Computed values

With DFT (r2SCAN), we obtain for an Ag dopant on a Ce site in cubic ceria (remark: this charge state isn't settled) a Bader charge on Ag for defect charge state q = +5 of 1.26 e.